Within LAK ΔSCF on r²SCAN geometries, an added O atom (bonded to 6 Ti at 2.16 to 2.21 Å; 4.2 Å into the electrode from the electrode's outer plane) at O on N's site (4.2 Å into the electrode from the electrode's outer plane) in a stack of a-Al2O3 between two TiN(001) contacts (remark: atoms' shifts narrowly missed their lab check; one small model of the interface; the stack has a lower, rebuilt form; the shift's zero is unsure by a few tenths of an eV; includes this model's interface dipole) is found to have an O 1s XPS peak shift toward higher binding energy relative to the mean line of defect-free a-Al2O3 at 3–5.5 Å from the metal of -1.40 eV.
A surface O atom (bonded to Si, and to Co of the adsorbate; 0.3 Å below the adsorbate-free surface's top heavy atom) beside the adsorbed product of the step O-Co(C5H5)* + H2O2 → O-Co(OOH)* + CpH (earlier: CoCp2 binds at O-H and loses Cp as CpH) on (101) surface of α-cristobalite SiO2 with a single-silanol density of 4.9 nm⁻² (areal coverage of 0.61 per square nanometer) was studied in r²SCAN on r²SCAN+rVV10 geometries (remark: the product may have lower forms), where its ground-state q_Bader(O) equals -1.44 e and its Bader charge on O in the core-hole state, including the charge of the hole equals -0.83 e.
The V_C–S complex in Mo2C [Pbcn, #60] (S in 6-fold Mo coordination) was studied in DFT-r2SCAN, where its Bader charge on S equals -1.25 e and its S Bader volume equals 13.8 Å^3.
Within DFT-HSE06, a regular As-As bond with added Cl near the interface of Al2O3 on As-terminated In0.5Ga0.5As(001) (1.2 Å into the In0.5Ga0.5As from interface 1, the upper As-terminated (001) face of In0.5Ga0.5As against Al2O3) (remark: one site in one model; the passivant doesn't stay bonded at the defect; this method missed its lab check) is found to have an a_iso (75As, atom with the most spin, q = 0) of 77.9 MHz.